First-principles data

| compound | space group | system | method | remark | μ_spin(q = -1) [Bohr magnetons] |
|---|---|---|---|---|---|
| diamond cubic Si | Fd-3m | B on Si's site next to a vacancy of Si | DFT-HSE06 | another spin is within 0.1 eV | 2 |